Formula; Space group; System; Theory; Remark; Surface energy γ [J/m^2]
Cs2SnS3; Cmcm; (201) surface; DFT-r2SCAN; -; 0.16
(01-12)-oriented ordered SnTe0.125S0.875 surface; R3; -; r²SCAN+rVV10; -; 0.32
(10-2)-oriented BaLa2O4 surface; P21/m; -; DFT-r2SCAN; -; 0.59
Cu(NO3)2 (cupric nitrate); Pmn21; (010) surface; r²SCAN+U; -; 0.10
Mn10Zn2C5; C2/m; (001) surface; DFT-r2SCAN; -; 1.64
(10-14)-oriented SrCaTeSe surface; R3m; -; r²SCAN+rVV10; -; 0.47
B6AsP5; C222; (010) surface; DFT-r2SCAN; may be polar; 2.36
LiZnSiO3(OH); P21; (001) surface; r²SCAN+D4; -; 0.47
γ-Nb4N3; I4/mmm; (100) surface; DFT-r2SCAN; -; 1.76
(01-18)-oriented CsLa3Te4 surface; R-3m; -; r²SCAN+rVV10; -; 0.45
(21-30)-oriented GeTe3 surface; P-3m1; -; r²SCAN+rVV10; -; 0.36
(20-23)-oriented Hf2WC3 surface; P63/mmc; -; DFT-r2SCAN; -; 3.00
(0001)-oriented corundum-type vanadium trioxide surface; R-3c; -; DFT-r2SCAN; -; 1.56
CdHfO3 (cadmium hafnate); R-3; (0001) surface; DFT-r2SCAN; -; 0.75
(10-10)-oriented Zr15WN16 surface; P-3m1; -; DFT-r2SCAN; -; 2.05
(100)-oriented orthorhombic zinc silicon nitride surface; Pna21; -; r²SCAN+rVV10; -; 2.38
(221)-oriented Nb3Ir surface; P4/mmm; -; DFT-r2SCAN; -; 2.27
(0001)-oriented SrY4Si3O13 surface; P-6; -; DFT-r2SCAN; may be polar; 1.86
Cu2FeS3; Cc; (010) surface; DFT-r2SCAN; -; 0.57
(11-1)-oriented TaPt2S4 surface; C2/m; -; r²SCAN+rVV10; perhaps lowered by a distortion; 0.24
(001)-oriented NaPaO3 surface; P4/nmm; -; r²SCAN+rVV10; -; 0.49
PdTeS; P3m1; (01-12) surface; r²SCAN+rVV10; perhaps lowered by a distortion; 0.56
(100)-oriented Gd5IrTe4 surface; I4/m; -; r²SCAN+rVV10; -; 0.83
(321)-oriented Hf4ReOs3 surface; Im-3m; -; DFT-r2SCAN; -; 3.09